DFT results

Compound, Symmetry, System, Theory, Remark, Result
tin substituting for gallium together with added hydrogen near the amorphous HfO2/amorphous InGaZnO4 interface, -, "d_int = 1.2 Å (in a-InGaZnO4, from interface #1)", HSE06, one site in one model; a metastable level; the glass itself may hold the carrier; includes a wider rearrangement of the stack; this method missed its lab check, +1/0 CTL referenced to the VBM of amorphous InGaZnO4 2.22 eV
"adsorbed CoH(PF3)4 on CoSi(100) (mixed Co/Si termination, 14.1 Si/nm² preadsorbed)", -, 1.56 nm² surface supercell, rev-vdW-DF2, -, Bader charge on the adsorbate (net) -0.18 e; change in surface work function after adsorption 0.04 eV; ω_max of the adsorbate (harmonic) 1775 1/cm
solid tungsten formation via WF6(g) + 3/2 N2H4(g) → W(s) + 3/2 N2(g) + 6 HF(g), -, -, RPBE//rev-vdW-DF2, "this method missed its lab check, putting depositions too far uphill", "ΔEel for the reaction 1.88 eV; ΔG_rxn (200 °C, each gas at 1 bar) -1.83 eV; ΔG_rxn (300 °C, each gas at 1 bar) -2.53 eV; ΔG_rxn (400 °C, each gas at 1 bar) -3.23 eV"
wurtzite aluminum nitride, "P63mc, #186", "H–Hf complex (H_i–Hf_Al), charge +1, spin 1/2, about Cs symmetry, nucleus: N with 4 Al at 1.89 to 1.90 Å, 2.29 Å from the atom with the most spin", HSE06, this charge is never the stable one, ¹⁴N isotropic hyperfine coupling constant 8.29 MHz; nitrogen-14 anisotropic hyperfine parameter (A∥ − a)/2 3.59 MHz; ¹⁴N quadrupole coupling constant e²qQ/h -0.10 MHz; quadrupolar asymmetry parameter ηQ 0.05; integrated spin magnetization in the atom's Voronoi volume 0.065 electrons; PAW-sphere s spin population of the atom 0.004 electrons
bulk BP (F-43m) in which Si substitutes for 6.25% of the P (N_Si = 2.7×10²¹ cm⁻³), -, "periodic dopants in the neutral charge state, lattice vectors of the r2SCAN-relaxed undoped host, spin-orbit effects omitted", LAK on r²SCAN geometries, not checked against measurements, "carrier group velocity at the Fermi surface divided by that of the pristine host band, corrected for the array's zone folding 0.97; Fermi-surface spectral weight of the unfolded band 81 %; Si character of the band at the Fermi surface 7.7 %; host band weight on the substitution site before doping (at the Fermi surface) 3.6 %"
amorphous Ga-Zn mixed oxide with a molar Ga-to-Zn ratio of 5:1, -, "O atom (bonded to 3 Ga; 3.20 Å from the defect) at an O vacancy (charge 0; the missing O was bonded to 2 Ga and 1 Zn; nearest metals Ga at 1.4 Å, Ga at 1.6 Å, Zn at 2.3 Å, Ga at 2.8 Å and Ga at 3.2 Å)", LAK on r²SCAN geometries, such values missed their lab check; a learned potential made the glass, ¹⁷O quadrupole coupling C_Q (eQV_zz/h) 4.60 MHz
attack of HF(aq) that breaks the Si–N bond of Si(NH2)3-NH2 (a cluster representing silicon nitride), -, "1 extra explicit H2O, 1 M etchant, associative mechanism", ωB97M-V/C-PCM//B3LYP-D4, this method missed its lab check, "Gibbs free energy of association of the separated reactants into the reactant complex at 25 °C 7.0 kJ/mol; Gibbs free energy of the first transition state (Si-F bond formation) relative to the separated reactants at 25 °C 22.2 kJ/mol; relative Gibbs energy of intermediate 1 (adduct, 25 °C, separated reactants = 0) -43.1 kJ/mol; Gibbs free energy of the second intermediate (adduct) relative to the separated reactants at 25 °C -42.9 kJ/mol; ΔG(isolated reactants → transition state 2) for cleavage of the Si–N bond at 25 °C -29.9 kJ/mol; ΔGPC relative to isolated reactants (T = 25 °C) -91.6 kJ/mol"
bare hexagonal La2O3(0001), -, "recoil ejection of O from the surface, O recoil perpendicular to and away from the surface, outermost site, 3 O–La surface bonds, cell area 1.20 nm², 0 K", r²SCAN molecular dynamics, not checked against measurements, min. recoil energy required for ejection 10.1 eV; ratio of threshold recoil energy to frozen-atom removal energy 1.04